{"formula": "NdBi2O4I", "sg": "P4/mmm", "xc": "HSE06", "remark": "4f levels left out", "computed band gap with spin-orbit coupling [eV]": 1.64, "computed least direct gap with spin-orbit coupling [eV]": 1.86}
{"formula": "barium titanium iridium oxide (Ba4Ti2IrO10)", "sg": "Cmce, #64", "xc": "r²SCAN", "computed band gap with spin-orbit coupling [eV]": 0.55}
{"formula": "strontium iridium oxide (Sr2Ir3O8)", "sg": "C2/m, #12", "xc": "r²SCAN", "computed band gap with spin-orbit coupling [eV]": 0.30}
{"formula": "Pb2TmSbO6", "sg": "R-3", "xc": "HSE06", "remark": "4f levels left out", "computed band gap with spin-orbit coupling [eV]": 3.68, "computed least direct gap with spin-orbit coupling [eV]": 3.68}